Computed values

CrRh<sub>6</sub>Sn in P4/mmm, gallium substitutional on tin, 1 out of 4 by PBEsol+DMFT -> maximum dynamically screened moment of a d shell in the paramagnetic state 1.167 μ_B, max. instantaneous d moment 2.428 μ_B
Fe<sub>3</sub>Ir in R-3m by PBEsol+DMFT -> maximum dynamically screened moment of a d shell in the paramagnetic state 2.177 μ_B, max. instantaneous d moment 2.560 μ_B
Fe<sub>7</sub>Ni in P4/mmm, copper substitutional on nickel, 1 out of 4 by PBEsol+DMFT -> maximum dynamically screened moment of a d shell in the paramagnetic state 1.087 μ_B, max. instantaneous d moment 2.068 μ_B
Ruddlesden-Popper Sr2TiO4 in I4/mmm, Ru substituting for Ti, 1 in 5 by PBEsol+DMFT -> maximum dynamically screened moment of a d shell in the paramagnetic state 1.651 μ_B, max. instantaneous d moment 2.028 μ_B